| Formula | System | Theory | Remark | Result |
|---|---|---|---|---|
| a free-standing (100) film of 6 cation layers cut from antipolar orthorhombic (Pbca) ZrO2 | indexed on a 10.1 × 5.3 × 5.1 Å cell, with 4 H2O taken up on each face per 27 Å² cell | r²SCAN+rVV10 | not checked against measurements | avg. cation Bader charge, cation layer no. 1 from surface, avg. of both faces 2.69 e; avg. cation Bader charge, cation layer no. 2 from surface, avg. of both faces 2.68 e; avg. cation Bader charge, cation layer no. 3 from surface, avg. of both faces 2.68 e |
| a free-standing (-101) film of 16 cation layers cut from monoclinic (P21/c) HfO2 | bare | r²SCAN+rVV10 | not checked against measurements | avg. cation Bader charge, cation layer no. 1 from surface, avg. of both faces 2.59 e; avg. cation Bader charge, cation layer no. 2 from surface, avg. of both faces 2.65 e; avg. cation Bader charge, cation layer no. 3 from surface, avg. of both faces 2.65 e; avg. cation Bader charge, cation layer no. 4 from surface, avg. of both faces 2.66 e; avg. cation Bader charge, cation layer no. 5 from surface, avg. of both faces 2.65 e; avg. cation Bader charge, cation layer no. 6 from surface, avg. of both faces 2.65 e |
| T-phase (P42/nmc) Hf0.5Zr0.5O2 (100) film with 16 layers of metal ions and vacuum on both sides | Miller indices referred to a 3.6 × 3.6 × 5.2 Å cell, alternating Hf and Zr planes, clean surface | r²SCAN+rVV10 | not checked against measurements | avg. cation Bader charge, cation layer no. 1 from surface, avg. of both faces 2.61 e; avg. cation Bader charge, cation layer no. 2 from surface, avg. of both faces 2.64 e; avg. cation Bader charge, cation layer no. 3 from surface, avg. of both faces 2.65 e; avg. cation Bader charge, cation layer no. 4 from surface, avg. of both faces 2.68 e; avg. cation Bader charge, cation layer no. 5 from surface, avg. of both faces 2.67 e; avg. cation Bader charge, cation layer no. 6 from surface, avg. of both faces 2.68 e |